Crystal & Space group & System & Functional & Remark & Result \\
\hline
AgCu3O2 & R-3m, no. 166 & 16 GPa & GGA-PBEsol & - & frequency of the lowest Γ-point optical mode (negative values denote imaginary frequencies) 67.01 cm⁻¹ \\
HfTiO4 & R-3m, no. 166 & 15 GPa & GGA-PBEsol & - & ΔV/V -4.909 % \\
AgAl & Pm, no. 6 & +3% (001) biaxial strain & GGA-PBEsol & doubtful & E(ε) − E(0) 13.41 meV atom⁻¹ \\
AuAlNCl & R3m, no. 160 & - & r²SCAN+D4 & doubtful: it includes the strain energy of another functional's geometry & E_form 0.16 eV/atom \\
SbAlNP & R3m & on the lattice of GaAlNP & GGA-PBEsol & - & average nearest-neighbour interatomic distance 2.116 Å; average distance from the Sb site to its first coordination shell 2.235 Å \\
CaCuP & P6_3/mmc, no. 194 & -1.5% (0001) biaxial strain & PET-MAD-S 1.6 (machine-learned potential) & - & atomic volume 17.9 Å3/atom \\
Sr2PbTiO6 & I4/m, no. 87 & - & GGA-PBE & - & theoretical band gap 1.76 eV \\
LuNi4B & P6/mmm, no. 191 & - & GGA-PBE & - & atomic volume 12.0 Å3/atom \\